Simulation summary

* tetragonal TaRu2Ge (space group I4/mmm): HSE06 calculated band gap 0.0 eV
* trigonal Pt5S4Se5Te (space group P3m1), neutral missing Pt atom (site 2 of 5), 45-atom cell: GFN1-xTB (tight binding) N(E) within ~0.4 eV of E_F 0.389 states/eV per atom
* V2ZnN (space group R-3m): r²SCAN a-axis lattice constant 2.861 Å, length of lattice vector c 19.48 Å
* CoCuIn3 (space group P3m1), (11-20) surface, 8.8 Å film: r²SCAN specific surface energy 1.0 J m-2
* Fe4Ir7Ni (space group P-3m1), Zn substituting for Fe (site 2 of 2), 25% Zn: PBEsol N(E) within ~0.4 eV of E_F 1.052 states/eV per atom, spin polarisation near the Fermi level 6.52 %, total spin magnetic moment of the cell 6.562 Bohr magnetons, maximum site-projected spin moment 2.391 Bohr magnetons
* Ge (space group P42/mnm), neutral Ge vacancy (site 1 of 2), 48-atom cell: PBEsol (remark: doubtful) total spin magnetic moment of the cell 0.176 Bohr magnetons, maximum site-projected spin moment 0.010 Bohr magnetons
* tetragonal MnCo8 (space group I4/mmm), (001) slab, 6.9 Å film: PBEsol work function φ 4.7 eV
* tetragonal Mg3PtAu2 (space group P4/mmm), (110) slab, 6.7 Å film: r²SCAN specific surface energy 1.0 J m-2
* hexagonal HfTe2 (hafnium(IV) telluride) (space group P6_3mc): rVV10 (remark: doubtful) N(E) within ~0.4 eV of E_F 0.239 states/eV per atom
* orthorhombic Cd2OSe (space group Pnma), (100) slab, 15.0 Å film: SevenNet-l3i5 (machine-learned potential) specific surface energy 0.4 J m-2
* Mo5Ag (space group C2/m): r2SCAN+SOC N(E) within ~0.4 eV of E_F 0.630 states/eV per atom
* rhombohedral SrSnH6 (space group R-3): PBEsol median optical transition energy E_med 5.231 eV
* orthorhombic Ca3MgIn (space group Cmcm): LDA N(E) within ~0.2 eV of E_F 0.599 states/eV per atom
* tetragonal SnGeSi (space group I-4m2): HSE06 calculated largest gap near E_F 0.755 eV, calculated HOMO-LUMO gap 0.755 eV
* tetragonal MgLa2Y (space group I-4m2), (100) slab, 12.3 Å film: r²SCAN average nearest-neighbor distance ⟨d_NN⟩ 3.391 Å, film thickness (nucleus to nucleus) 9.839 Å, smallest interatomic separation 3.277 Å
* monoclinic Sc3AsTe (space group P2_1/m): LDA N(E) within ~0.2 eV of E_F 0.884 states/eV per atom
* Sr2TeBr2 (space group R-3m): SevenNet-l3i5+D3(BJ) (machine-learned potential) formation energy -2.1 eV/atom
* monoclinic NbW3Mo6 (space group P2_1/m), (010) slab, 8.9 Å film: r2SCAN+SOC work function φ 4.7 eV
* trigonal Pd2Ni2AgIn5 (space group P3m1), neutral missing Ni atom (site 2 of 2), 30-atom cell: r²SCAN N(E) within ~0.4 eV of E_F 0.404 states/eV per atom
* trigonal Fe5Co (space group P-3m1), (11-20) slab, 7.9 Å film: r²SCAN work function φ 4.9 eV
* Ta5Pd (space group P4/mmm), (110) surface, 9.3 Å film: HSE06 (remark: doubtful: it includes the strain energy of another functional's geometry) specific surface energy 2.6 J m-2
* hexagonal Ti6TaAlC4 (space group P-6m2), neutral missing Ti atom (site 1 of 3), 48-atom cell: HSE06 N(E) within ~0.4 eV of E_F 0.378 states/eV per atom
* monoclinic PbP2O6 (space group P2_1/c), neutral missing P atom (site 1 of 4), 72-atom cell: HSE06 calculated largest gap near E_F 2.912 eV, calculated HOMO-LUMO gap 2.912 eV, total spin magnetic moment of the cell 1 Bohr magnetons, maximum site-projected spin moment 0.399 Bohr magnetons
* tetragonal W2IrPt (space group P4/mmm), (110) slab, 7.7 Å film: r²SCAN work function φ 4.8 eV